First-principles data

Q: What does DFT-r2SCAN give for Zn16PdY2 (space group R3m, No. 160)?
A: The atomic volume is 15.5 Å³/atom.

Task: estimate the DFT-r2SCAN result for Co3Mn2Si (space group P-3m1, No. 164).
Answer: atomic volume 11.1 Å³/atom

Task: estimate the r2SCAN+U result for BaV4O8 (space group C2/m).
Answer: atomic volume 14.6 Å³/atom

Task: estimate the DFT-r2SCAN result for Cs2SiS3 (space group C2/m, No. 12).
Answer: atomic volume 33.8 Å³/atom

Task: estimate the DFT-r2SCAN result for Hf4Y16N20Br (space group P-4, No. 81) (no spin).
Answer: atomic volume 14.8 Å³/atom

Task: estimate the DFT-r2SCAN result for Hf35Al14C21Br (space group R3) (no spin).
Answer: atomic volume 15.8 Å³/atom

Task: estimate the r2SCAN+rVV10 result for TiSn3Ge8Te12 (space group Cm).
Answer: atomic volume 28.5 Å³/atom

Q: What does DFT-r2SCAN give for Pd6SrAs4 (space group P-6m2, No. 187)?
A: The atomic volume is 17.3 Å³/atom.